transition-state theory on rev-vdW-DF2//r2SCAN+rVV10 (no better than guessing on published processes) run on bare W(110) against amorphous Si3N4 having 4.3 NH2 and 4.3 NH sites per nm², initial uptake of MoCl5 after the inhibitor butyl(dimethylamino)dimethylsilane (100 Pa; a layer with a one-molecule gap in each cell wherever it stays), precursor gas at 10 Pa (remark: this method missed its lab check on sticking probabilities; first steps on ideal surfaces, not a film's selectivity; one patch of a glass that a learned potential made; the limits are for a further step that takes 1 s or no time; the slab has a lower form; this approach missed its lab check on selectivity; uptake on Si3N4 may be too high; uptake on W(110) is rough) finished: log10 uptake-rate ratio, W(110) over Si3N4, at 550 °C (lower bound) = 0.4, upper estimate of log10 of the uptake rate on W(110) relative to Si3N4 at 550 °C = 1.4